Calculated properties

Q: What does one-shot HSE06 on r2SCAN+rVV10 orbitals and geometries give for a slab model of the orthorhombic Pca21 ZrO$_2$ (100) surface (free-standing, 6 cation layers) (polar axis c, with 4 H2O taken up on each face per 26 Å² cell) (remark: the same calculation in r2SCAN+rVV10 missed its lab check; the bare film is only metastable)?
A: The adsorption energy per H$_2$O relative to the bare film (negative if favorable) is -0.820 eV.

Task: estimate the r2SCAN+rVV10 result for a free-standing (110) film of 6 cation layers cut from tetragonal (P42/nmc) HfO2 (indexed on a 3.6 × 3.6 × 5.2 Å cell, with 1 × (O replaced by NH) on each face per 26 Å² cell) (remark: not checked against measurements; the film left that phase as it relaxed, and what it became depends on the search; the bare film was held to its symmetry).
Answer: total-energy change per substitution of NH for O on the bare film, with uptake of NH$_3$ and release of H$_2$O (negative when energetically favoured) -0.128 eV

Q: What does one-shot HSE06 on r2SCAN+rVV10 orbitals and geometries give for a free-standing (101) film of 8 cation layers cut from polar orthorhombic (Pca21) Hf0.5Zr0.5O2 (polar axis c, Hf and Zr in alternate planes, 1×2 cell, with 1 × (O²⁻ added on the positive face and O²⁻ taken off on the negative face) per 74 Å² cell) (remark: not checked against measurements; the bare film is only metastable)?
A: The E(film with charges on its faces) − E(bare film), per charge pair is -1.086 eV and the change in ionization potential relative to the bare film (from the bulk VBM, averaged over both surfaces) is 0.08 eV.